CoSi₂ in Fm-3m, #225, fluorite-type structure, in uniaxial strain normal to (100), lateral lattice held by r2SCAN meta-GGA -> longitudinal stiffness coefficient in the linear elastic regime 267 GPa
NbLiO₃ in R3c, #161, LiNbO₃-type phase, uniaxially strained normal to (11-20), no Poisson relaxation by r2SCAN meta-GGA -> longitudinal stiffness coefficient in the linear elastic regime 210 GPa